Computed values

The (101) surface plane of ZrNbN in #129 (9.1 Å film) was studied in r2SCAN+rVV10, where its density of states within about 0.2 eV of the Fermi level equals 0.776 states/eV per atom.